Simulation summary

(101) face of low cristobalite (SiO2) carrying 4.9 NH2 per nm², reaction N-H* + Sn(NMe2)4 → N-Sn(NMe2)3* + HNMe2 (first ligand exchange), 1.63 nm² cell by r2SCAN+rVV10 (remark: the surface is metastable, as it has a lower form) -> H-N distance at the transition state (a bond that the reaction forms) 1.28 Å, Sn-N distance at the transition state (a bond that the reaction forms) 2.42 Å, N-H distance at the transition state (a bond that the reaction breaks) 1.32 Å, Sn-N distance at the transition state (a bond that the reaction breaks) 2.17 Å, lower bound on the transition state's imaginary frequency 1155 cm-1